* orthorhombic Zr2Te (Pnma, orthorhombic): HSE06 calculated band gap 0.00 eV
* MgPd6Cu2 (P42/mnm): r²SCAN V/N 14.3 A^3/atom
* Sn2Se3 (R-3c): r²SCAN+rVV10 interband ε_2 at 0.5 eV 50, interband ε_2 at 0.75 eV 18, interband ε_2 at 1 eV 5.7, interband ε_2 at 1.25 eV 1.9, interband ε_2 at 1.5 eV 4.0, interband ε_2 at 2 eV 9.7
* tetragonal Ca2MgAu3Ga4 (P-4m2, tetragonal): r²SCAN Re ε_r at 633 nm wavelength -9.3, imaginary dielectric function ε_2(633 nm) 14